Computed values

With r²SCAN+rVV10 with PBEsol's Born charges and ε∞, we obtain for TiO₂ (anatase, 8 f.u. cell, 1 Si in place of Ti) ((101) film at +2% biaxial strain, space group Cm, the ideal anatase cell's axes, single domain at 0 K and fixed strain) (remark: this method missed its lab check) an orientationally averaged static dielectric constant of 44.5, a static k value in the film thickness direction of 35.3, an ε_a(0) of 38.5, a static relative permittivity along the b axis of 70.5 and a total (ionic + electronic) dielectric constant in the c direction of 24.6.